DFT results

When Nb2Mo2Co3 intermetallic [P3m1, No. 156] is calculated with LDA (remark: doubtful), the density of states within about 0.4 eV of the Fermi energy is 1.041 states/eV per atom.
We ran r²SCAN on a Cd substitutional on Zn in KLiZnO2 (potassium lithium zinc oxide) [C2/m, No. 12] (1-in-6 replacement) and found that its cell parameter a is 10.86 Å, its unit cell dimension b is 3.368 Å, its c is 8.268 Å, its ⟨dNN⟩ (dopant site, 4-fold coordination) is 2.188 Å and its atomic volume change ΔΩ/Ω0 is 2.744 %.